Calculated properties

According to SevenNet-l3i5 (machine-learned potential), GaScZnSe3Te in P1 has an E_f of -0.83 eV atom⁻¹.
According to DFT (PBEsol), GaIn4As3Sb2 in Cm has an E_f of -0.14 eV atom⁻¹.
At the PET-MAD-S 1.6 (machine-learned potential) level, AlGaInN3 in P63mc shows an E_f of -0.72 eV atom⁻¹.
At the MACE-MPA-0 (machine-learned potential) level, Zr8Si3Ge in P422 shows an E_f of -0.77 eV atom⁻¹.
According to DFT-LDA, K2TeCl4 in I4/mmm has an E_f of -1.51 eV atom⁻¹.
At the r²SCAN+rVV10 level, PbSn3Te4 in Pm-3m shows an E_f of -0.33 eV atom⁻¹.
At the DFT-LDA level, RhLiSSe in R3m shows an E_f of -0.87 eV atom⁻¹.
According to r²SCAN+D3(BJ)-ATM, Sb2OSe2 in Cmc21 (remark: doubtful: it includes the strain energy of another functional's geometry) has an E_f of -0.54 eV atom⁻¹.
According to mBEEF, Ca2SbBr in R-3m has an E_f of -1.54 eV atom⁻¹.
At the r2SCAN meta-GGA level, Zn2Ni3CoSc6 in I4mm shows an E_f of -0.42 eV atom⁻¹.
According to HSE06 hybrid DFT, MgRb2SiO4 in I-42m has an E_f of -2.18 eV atom⁻¹.
According to r2SCAN meta-GGA, V2HfC3 in P-3m1 has an E_f of -0.69 eV atom⁻¹.
According to rVV10, ZrTiSe4 in P-3m1 has an E_f of -1.18 eV atom⁻¹.
At the BEEF-vdW level, SnInLaY in F-43m shows an E_f of -0.55 eV atom⁻¹.
At the OFR2 level, ZnCd3Se4 in R3m shows an E_f of -0.67 eV atom⁻¹.
At the r2SCAN meta-GGA level, Pt3AuInSn in P3m1 shows an E_f of -0.32 eV atom⁻¹.
At the DFT-LDA level, Sc3ZnN in P63/m (remark: doubtful: it includes the strain energy of another functional's geometry) shows an E_f of -1.07 eV atom⁻¹.
At the LAK level, CuReV2As2 in Imma (remark: doubtful: it includes the strain energy of another functional's geometry) shows an E_f of -0.16 eV atom⁻¹.
According to mBEEF, zircon-type yttrium vanadate has an E_f of -3.32 eV atom⁻¹.
According to r2SCAN meta-GGA, Cd2HgZnS4 in Cm has an E_f of -0.70 eV atom⁻¹.
At the PET-OMat-S (machine-learned potential) level, In2Au4PBi in I4/mmm shows an E_f of 0.01 eV atom⁻¹.
At the HSE06 hybrid DFT level, Cu3W in P63/mmc shows an E_f of 0.58 eV atom⁻¹.
At the SevenNet-l3i5 (machine-learned potential) level, CuCo3Mo2 in R-3m shows an E_f of 0.05 eV atom⁻¹.
At the rev-vdW-DF2 level, Mo2ZrWS8 in P-6m2 shows an E_f of -1.10 eV atom⁻¹.
At the BEEF-vdW level, Sn2SiGe2 in Cm shows an E_f of 0.10 eV atom⁻¹.
According to DFT-LDA, SnPb3S3Se in R3m has an E_f of -0.55 eV atom⁻¹.
At the BEEF-vdW level, ZnAg4 in Immm shows an E_f of -0.01 eV atom⁻¹.
According to DFT (PBEsol), MgY2 in P4/mmm has an E_f of -0.05 eV atom⁻¹.
At the SevenNet-0 (machine-learned potential) level, NiCoZrSi2 in I-4m2 shows an E_f of -0.82 eV atom⁻¹.
At the PET-OMat-S (machine-learned potential) level, MgSi in P21/m shows an E_f of -0.03 eV atom⁻¹.
According to rev-vdW-DF2, Al4Ga2P3Sb3 in P3m1 (remark: doubtful: it includes the strain energy of another functional's geometry) has an E_f of -0.25 eV atom⁻¹.
At the DFT (PBEsol) level, ZrAg5Ga in P4/mmm shows an E_f of 0.12 eV atom⁻¹.